Computed values

Compound, Space group, System, Method, Remark, Result
Nb2CN, R-3m, +1% biaxial strain in the (10-10) plane, PET-OMat-S (machine-learned potential), -, energy relative to the unstrained structure 3.621 meV atom⁻¹; direction-averaged in-plane stress σip (positive for tension) 5.045 GPa
Al4P3As, R3m, +3% shear strain between [0001] and [11-20], GFN1-xTB (tight binding), -, energy relative to the unstrained structure 1.840 meV atom⁻¹; stress in shear 0.914 GPa
Al2Cu, P-3m1, biaxially strained by -1.2% in the (0001) plane, PBE, doubtful, energy relative to the unstrained structure 2.685 meV atom⁻¹
Sc5N4P, C2/m, [010] axis strained uniaxially by -1%, PET-OMAD-S (machine-learned potential), -, energy relative to the unstrained structure 0.981 meV atom⁻¹; stress along the uniaxial loading direction (positive for tension) -2.478 GPa
PbSiO3, Pm-3m, shear strain of +6.75% between the [001] and [110] directions, r2SCAN+D3(BJ), -, energy relative to the unstrained structure 33.34 meV atom⁻¹; stress in shear 15.80 GPa
SnBi4Te7, P-3m1, -0.75% biaxial strain in the (0001) plane, LDA, -, energy relative to the unstrained structure 0.808 meV atom⁻¹; direction-averaged in-plane stress σip (positive for tension) -0.535 GPa
CuGaW2O8, P2, biaxially strained by -1.5% in the (001) plane, PET-MAD-S 1.6+D3(BJ) (machine-learned potential), -, energy relative to the unstrained structure 3.723 meV atom⁻¹; direction-averaged in-plane stress σip (positive for tension) -3.895 GPa
ZrTa3Si2, Pmc21, +3% biaxial strain in the (001) plane, PET-MAD-S 1.6 (machine-learned potential), -, energy relative to the unstrained structure 26.76 meV atom⁻¹; direction-averaged in-plane stress σip (positive for tension) 8.151 GPa
As2Te3, -, "sheet, +1.2% biaxial strain in its plane", PET-OMAD-S (machine-learned potential), -, energy relative to the unstrained structure 1.294 meV atom⁻¹; mean in-plane stress (σxx + σyy)/2 (negative in compression) 0.430 N/m
InGa3B4O12, R32, biaxially strained by -0.8% in the (0001) plane, PBE, -, energy relative to the unstrained structure 1.934 meV atom⁻¹; direction-averaged in-plane stress σip (positive for tension) -3.645 GPa
PdPtTe2, P-3m1, [1-100] axis strained uniaxially by +2.4%, PET-OMAD-S (machine-learned potential), -, energy relative to the unstrained structure 2.088 meV atom⁻¹; stress along the uniaxial loading direction (positive for tension) 1.444 GPa
BaPCl, Cc, -3% biaxial strain in the (001) plane, PET-OMAD-S (machine-learned potential), -, energy relative to the unstrained structure 7.703 meV atom⁻¹; direction-averaged in-plane stress σip (positive for tension) -1.399 GPa
PbSnSeTe, P4/mmm, [100] axis strained uniaxially by +3%, AM05, -, energy relative to the unstrained structure 4.341 meV atom⁻¹; stress along the uniaxial loading direction (positive for tension) 1.562 GPa
kesterite Cu2ZnSnS4, -, biaxially strained by -0.8% in the (001) plane, PBEsol, -, energy relative to the unstrained structure 0.752 meV atom⁻¹; direction-averaged in-plane stress σip (positive for tension) -0.693 GPa
CaCeZr2O7, Imma, biaxially strained by +3% in the (100) plane, PBE, -, energy relative to the unstrained structure 20.00 meV atom⁻¹; direction-averaged in-plane stress σip (positive for tension) 7.765 GPa
hcp Ru, P6_3/mmc, biaxially strained by +2.25% in the (10-10) plane, PET-OMAD-S (machine-learned potential), -, energy relative to the unstrained structure 26.59 meV atom⁻¹; direction-averaged in-plane stress σip (positive for tension) 13.77 GPa